Q: What does DFT-r2SCAN give for LaNbRu₂ (P4/mmm, no. 123)?
A: The La 5d orbital occupancy per atom is 2.3, the occupied La 5d band center relative to the Fermi level is -2.11 eV, the La 4f orbital occupancy per atom is 0.3, the occupied La 4f band center relative to the Fermi level is -1.33 eV, the Nb 4d orbital occupancy per atom is 3.9 and the occupied Nb 4d band center relative to the Fermi level is -3.17 eV.

Task: estimate the DFT-r2SCAN result for CuAmOSe (P4/nmm, no. 129).
Answer: Cu 3d orbital occupancy per atom 9.8, occupied Cu 3d band center relative to the Fermi level -2.37 eV, Am 6d orbital occupancy per atom 1.3, occupied Am 6d band center relative to the Fermi level -4.26 eV, Am 5f orbital occupancy per atom 6.3 and occupied Am 5f band center relative to the Fermi level -0.92 eV